According to DFT (r2SCAN), Nb₈Fe (Fmmm) has a volume of 17 Å³/atom.
According to DFT (r2SCAN), CaMg₈Cu₄ (I4/mmm) has a resistivity times mean free path along worst axis of 13.7 ×10⁻¹⁶ Ω m².
According to r2SCAN+U+rVV10, FeTa₂F₁₂ (P1̄) has a field gradient Vzz (Fe) of 18.5 ×10²¹ V/m², a field gradient's asymmetry (Fe) of 0.04, a field gradient Vzz (Ta) of 7.23 ×10²¹ V/m², a field gradient's asymmetry (Ta) of 0.26, a quadrupole coupling size (Ta) of 554 MHz and a highest NQR line (Ta) of 118 MHz.
At the DFT (r2SCAN) level, Y2Rh3CuSi4 (P-4m2) shows an electrons per atom (filled shells, Y 4d) of 2.1, a band centre from the Fermi level (filled shells, Y 4d) of -2.66 eV, an electrons per atom (filled shells, Rh 4d) of 8.4, a band centre from the Fermi level (filled shells, Rh 4d) of -3.20 eV, an electrons per atom (filled shells, Cu 3d) of 9.7 and a band centre from the Fermi level (filled shells, Cu 3d) of -3.62 eV.
According to DFT (r2SCAN), CaTm₂S₄ (Pnma) has a mean Bader charge (Ca) of 1.55 e, a mean Bader charge (Tm) of 1.99 e and a mean Bader charge (S) of -1.38 e.
At the hybrid DFT (HSE06) level, ordered Rb₀.₅Li₀.₅Te₀.₅S₁.₅ (Cmcm) shows a calculated band gap of 0.3 eV.
According to r2SCAN+rVV10 shifted to the HSE06 gap, Nd₂Br₃ (C2/m) has a refractive index at long wavelengths of 2.85, an electronic permittivity of 8.12, a refractive index at 589 nm of 2.90, a birefringence at long wavelengths of 0.211, a birefringence at 589 nm of 1.464 and an onset of direct absorption at 1 per μm of 1.09 eV.
According to DFT (r2SCAN), Zr₂GaC (R3̄m) has a reflectance (450 nm) of 48 %, a reflectance (550 nm) of 47 %, a reflectance (633 nm) of 50 % and a reflectance (650 nm) of 50 %.
At the DFT (r2SCAN) level, Sr₂Au₄ZnGe₃ (P4̄m2) shows a field gradient Vzz (Sr) of 1.13 ×10²¹ V/m², a field gradient's asymmetry (Sr) of 0.33, a quadrupole coupling size (Sr) of 8.30 MHz, a highest NQR line (Sr) of 1.37 MHz, a field gradient Vzz (Zn) of 0.96 ×10²¹ V/m² and a field gradient's asymmetry (Zn) of 0.00.
According to DFT (r2SCAN), LaCu₃Zn₂ (Cmmm) has a unscreened plasma energy of free electrons of 4.85 eV, a least unscreened plasma energy over polarisations of 4.24 eV, a lowest plasmon of 12.25 eV, a plasmonic quality −ε1/ε2 at 633 nm of 1.2, a sunlight absorbed by an opaque piece of 30 % and a daylight through a 10 nm film of 39 %.
According to DFT (r2SCAN), Ba₂Ag₅Al₅ (Amm2) has an absorption of a small sphere in water (400 to 700 nm) of 15 μm²/μm³ and an absorption of a small sphere in water (700 to 1350 nm) of 5.0 μm²/μm³.
According to DFT (r2SCAN), B2 RhAl has a bulk modulus of 216 GPa.
According to r2SCAN+U, InRhPuO₆ (P3̄1c) has a nearest neighbours (Rh–O) of 2.01 Å, a nearest neighbours (Pu–O) of 2.10 Å and a nearest neighbours (In–O) of 2.18 Å.
At the hybrid DFT (HSE06) level, Tl₂SrInI₆ (R3) shows a calculated band gap of 0.6 eV.
At the DFT (r2SCAN) level, HfZrCO (R3m) shows an elastic constant (C11) of 390 GPa, an elastic constant (C12) of 133 GPa, an elastic constant (C13) of 137 GPa, an elastic constant (C33) of 338 GPa, an elastic constant (C44) of 128 GPa and an elastic constant (C14) of 21.8 GPa.
At the DFT (r2SCAN) level, UCu₄Al₈ (I4/mmm) shows a plasma frequency of 3.56 eV, a rms Fermi velocity of 5.45 ×10⁵ m/s, a resistivity times mean free path of 22.5 ×10⁻¹⁶ Ω m², a lowest plasma frequency of 3.45 eV, a highest plasma frequency of 3.78 eV and a resistivity times mean free path along best axis of 19.5 ×10⁻¹⁶ Ω m².
At the DFT (r2SCAN) level, PtCu₂Au (Cmmm) shows a mean interband ε2 from 800 to 2500 nm of 28.
At the DFT (r2SCAN) level, Ca3Pt4Ge4 (Immm) shows an absorption of a small sphere in water (400 to 700 nm) of 25 μm²/μm³ and an absorption of a small sphere in water (700 to 1350 nm) of 9.1 μm²/μm³.
At the r2SCAN+U level, Ti₂VO₄ (Fdd2) shows a mean spins with what they induce (Ti) of 1 μB and a mean spins with what they induce (V) of 3 μB.
According to r2SCAN+rVV10, C9H19B10N (P-1) has a distance to the next valence band of 0.01 eV.
According to DFT (r2SCAN), HoMnSi (Pnma) has a plasma frequency of 1.95 eV, a rms Fermi velocity of 1.84 ×10⁵ m/s, a resistivity times mean free path of 25.9 ×10⁻¹⁶ Ω m², a lowest plasma frequency of 1.71 eV, a highest plasma frequency of 2.24 eV and a resistivity times mean free path along best axis of 19.8 ×10⁻¹⁶ Ω m².
At the r2SCAN+rVV10 level, ordered K₁.₅Na₀.₅ZrTe₃ (C2/m) shows a field gradient Vzz (Na) of -0.111 ×10²¹ V/m², a field gradient's asymmetry (Na) of 0.13, a quadrupole coupling size (Na) of 0.279 MHz, a highest NQR line (Na) of 0.140 MHz, a field gradient Vzz (Zr) of -0.86 ×10²¹ V/m² and a field gradient's asymmetry (Zr) of 0.40.
According to DFT (r2SCAN), Eu₅Si₃ (I4/mcm) has a bulk modulus of 39 GPa.
According to DFT (r2SCAN), Y₄Pd₃Ag (Pmm2) has a colour CIELAB (L*) of 77, a colour CIELAB (a*) of -1, a colour CIELAB (b*) of 9 and a colour CIELAB (C*) of 9.